When orthorhombic LuOBr (space group Pmmn, orthorhombic) is calculated with r2SCAN+rVV10, the crystallographic density D_x is 6.69 g/cm3, the energy above the convex hull of competing phases is 51 meV/atom and the atomization energy per atom is 6.11 eV/atom. We ran r²SCAN on monoclinic K4P2O7 (space group C2, monoclinic) and found that its crystallographic density D_x is 2.44 g/cm3 and its atomization energy per atom is 4.69 eV/atom. When K4P2O7 (phase not stated) is measured, the density is 2.33 g/cm³. When orthorhombic Pb(OH)2 (space group Fdd2, orthorhombic) is calculated with r2SCAN+rVV10, the crystallographic density D_x is 6.39 g/cm3, the energy above the convex hull of competing phases is 37 meV/atom and the atomization energy per atom is 3.81 eV/atom. When Pb(OH)2 (phase not stated) is measured, the density is 5.69 g/cm³. We ran r2SCAN+U on trigonal Cs2NbVBr6 (space group P-3m1, trigonal) and found that its crystallographic density D_x is 4.37 g/cm3. We ran r2SCAN+rVV10 on tetragonal KMgInSb2 (space group I-4m2, tetragonal) and found that its crystallographic density D_x is 4.38 g/cm3, its energy above the convex hull of competing phases is 23 meV/atom and its atomization energy per atom is 2.70 eV/atom. When orthorhombic LaGaO3 (space group Cmcm, orthorhombic) is calculated with r²SCAN, the crystallographic density D_x is 7.07 g/cm3, the energy above the convex hull of competing phases is 184 meV/atom and the atomization energy per atom is 5.84 eV/atom. Experimentally, LaGaO3 (perovskite, Pnma) has a density of 7.208 g/cm³ (from unit-cell volume). We ran PBE on monoclinic La2Ni5B4 (space group C2/m, monoclinic) and found that its crystallographic density D_x is 7.22 g/cm3, its energy above the convex hull of competing phases is 0 meV/atom, its atomization energy per atom is 5.68 eV/atom and its N(E_F) is 0.46 per eV per atom. When hexagonal ThRhGe (space group P6_3/mmc, hexagonal) is calculated with r²SCAN, the crystallographic density D_x is 10.65 g/cm3, the energy above the convex hull of competing phases is 11 meV/atom, the atomization energy per atom is 6.05 eV/atom and the N(E_F) is 0.86 per eV per atom. When monoclinic Mn9O10 (space group Cm, monoclinic) is calculated with r2SCAN+U, the crystallographic density D_x is 4.53 g/cm3. We ran r²SCAN on monoclinic Li4Pt5O12 (space group P2/m, monoclinic) and found that its crystallographic density D_x is 8.65 g/cm3, its energy above the convex hull of competing phases is 75 meV/atom and its atomization energy per atom is 4.33 eV/atom. We ran r²SCAN on tetragonal KRh4Zn2P2 (space group P4/mmm, tetragonal) and found that its crystallographic density D_x is 6.96 g/cm3, its energy above the convex hull of competing phases is 45 meV/atom, its atomization energy per atom is 4.22 eV/atom and its N(E_F) is 0.34 per eV per atom. When monoclinic ordered SiNI0.5Cl0.5 (space group Pc, monoclinic) is calculated with PBE, the crystallographic density D_x is 3.11 g/cm3, the energy above the convex hull of competing phases is 31 meV/atom and the atomization energy per atom is 4.68 eV/atom. We ran r²SCAN on hexagonal Rh2BiTe (space group P-6m2, hexagonal) and found that its crystallographic density D_x is 11.00 g/cm3, its energy above the convex hull of competing phases is 49 meV/atom, its atomization energy per atom is 4.12 eV/atom and its N(E_F) is 0.60 per eV per atom. When parkerite-type Ni3Bi2S2 is calculated with PBE, the crystallographic density D_x is 8.33 g/cm3, the energy above the convex hull of competing phases is -34 meV/atom, the atomization energy per atom is 3.94 eV/atom and the N(E_F) is 0.37 per eV per atom. When Ni3Bi2S2 (parkerite, Pmc21) is measured, the density is 8.4 g/cm³. We ran r2SCAN+rVV10 on rhombohedral Ag2Pb3Se4 (space group R-3m, rhombohedral) and found that its crystallographic density D_x is 8.08 g/cm3 and its energy above the convex hull of competing phases is 20 meV/atom. When trigonal Hf4HgF2 (space group P-3m1, trigonal) is calculated with r2SCAN+rVV10, the crystallographic density D_x is 12.36 g/cm3, the energy above the convex hull of competing phases is 113 meV/atom, the atomization energy per atom is 5.62 eV/atom and the N(E_F) is 0.25 per eV per atom. We ran BEEF-vdW on KBaSb (space group P63/mmc) and found that its crystallographic density D_x is 4.08 g/cm3. When monoclinic TlCa2LuO5 (space group C2/m, monoclinic) is calculated with r²SCAN, the crystallographic density D_x is 7.22 g/cm3, the energy above the convex hull of competing phases is 30 meV/atom and the atomization energy per atom is 5.46 eV/atom. When hexagonal Ba2CrRuO6 (space group P6_3mc, hexagonal) is calculated with r2SCAN+U, the crystallographic density D_x is 6.50 g/cm3. We ran r²SCAN on trigonal U3ZrP2N4 (space group P-3m1, trigonal) and found that its crystallographic density D_x is 9.54 g/cm3, its energy above the convex hull of competing phases is 0 meV/atom, its atomization energy per atom is 6.41 eV/atom and its N(E_F) is 0.42 per eV per atom. When rhombohedral Ba2NiNbO6 (space group R-3m, rhombohedral) is calculated with r²SCAN, the crystallographic density D_x is 6.25 g/cm3, the energy above the convex hull of competing phases is 26 meV/atom and the atomization energy per atom is 5.91 eV/atom. When monoclinic U3P3S (space group C2, monoclinic) is calculated with r²SCAN, the crystallographic density D_x is 9.58 g/cm3, the energy above the convex hull of competing phases is 3 meV/atom, the atomization energy per atom is 5.61 eV/atom and the N(E_F) is 0.51 per eV per atom. We ran r2SCAN+rVV10 on orthorhombic BeHF (space group Aem2, orthorhombic) and found that its crystallographic density D_x is 1.61 g/cm3 and its atomization energy per atom is 4.13 eV/atom. We ran PBE on H6Si5O7 (space group C2) and found that its crystallographic density D_x is 1.34 g/cm3, its energy above the convex hull of competing phases is 26 meV/atom and its atomization energy per atom is 4.84 eV/atom.